Calculated properties

Compound  Case  Method  Remark  ΔE relative to wurtzite [meV per formula unit]
rock-salt Al0.67Sc0.33N doped with 2.08 at.% Gd (cation basis)  stress-free, one quasi-random Al31Sc16GdN48 cell  r²SCAN  the same calculation in r2SCAN+rVV10 missed its lab check  169.7